First-principles data

formula; theory; interatomic distance of the former C–I bond in the product [Å]; MBO of the broken C–I bond in the product; length of the newly formed Rh–C bond in the product [Å]; Mayer bond order (MBO) of the newly formed Rh–C bond in the product; length of the newly formed Rh–I bond in the product [Å]; Mayer bond order (MBO) of the newly formed Rh–I bond in the product
oxidative addition RhCl(CO)2(g) + CH3CH2I(g) → Rh(C2H5)ClI(CO)2(g); ωB97X-D3(BJ); 3.44; 0.00; 2.06; 1.04; 2.59; 0.99
the gas-phase oxidative addition RhCp + CH3CH2I → Rh(C2H5)CpI; ωB97X-D3(BJ); 3.30; 0.00; 2.03; 0.90; 2.61; 0.85